DFT results

With PET-OMat-S (machine-learned potential), we obtain for GeSiO4 (No. 4) a cell volume per atom of 16.2 Å^3/atom. With WC, we obtain for VSiC2 (P63mc) an electronic DOS in a window of about ±0.2 eV centered on the Fermi energy of 0.538 states/eV per atom. Calculations on Ni2Ti2O7 (No. 12) with PBE+U yield a formation enthalpy of -2.15 eV/atom. With GGA-PBE, we obtain for Zr2N2O (No. 139) a Debye characteristic temperature from elastic data of 392.8 K. With GGA-PBEsol, we obtain for barium aluminum tantalate (Ba2AlTaO6) (No. 123) (remark: doubtful) a directional harmonic mean hole mass ⟨1/m_h*⟩⁻¹ of 1.450 m_e. Calculations on Li2CaI4 (No. 111) with GGA-PBEsol yield a lowest zone-center optical phonon frequency (negative if imaginary) of 34.11 cm^-1. Calculations on Al3PAs2 (No. 44) (+2% axial strain in the [100] direction) with PET-OMat-S (machine-learned potential) yield a ΔE vs. the undeformed cell of 3.080 meV atom⁻¹ and a uniaxial normal stress (compression negative) of 2.139 GPa. Calculations on Cd2Mn2SeTe3 (No. 8) (biaxially strained by +1.5% in the (001) plane) with LDA yield a maximum atom-resolved spin moment of 4.730 Bohr magnetons. Calculations on SrMnSbF (P4/nmm) (-3% uniaxial strain along [001]) with GGA-PBEsol yield a maximum atom-resolved spin moment of 3.508 Bohr magnetons, a ΔE vs. the undeformed cell of 2.344 meV atom⁻¹ and a uniaxial normal stress (compression negative) of -1.121 GPa. With LDA, we obtain for PbZrO2Se (No. 123) (at 5 GPa) a m_e* of 0.10 m_e. With GGA-PBE, we obtain for cubic STO (No. 221) a Hill-averaged Poisson ratio of 0.236, a longitudinal wave velocity of the polycrystalline aggregate of 7.948 km/s, a v_t (polycrystal) of 4.674 km/s and a Debye characteristic temperature from elastic data of 669.1 K. As measured, it has a Poisson's ratio of 0.226 (perovskite, cubic, 298 K, Hill average of single-crystal constants, ultrasonic pulse), a longitudinal speed of sound of 8.03 km/s (perovskite structure, polycrystal), a transverse speed of sound of 4.778 km/s (perovskite, cubic, 298 K, Hill average of single-crystal constants, ultrasonic pulse) and a Debye temperature of 689.6 K (perovskite, 298 K, from elastic constants, from room-temperature elastic constants). Calculations on WMo3N2 (Imm2) (+1.6% biaxial strain in the (100) plane, other dimensions held) with GGA-PBE yield a theoretical band gap of 0.00 eV.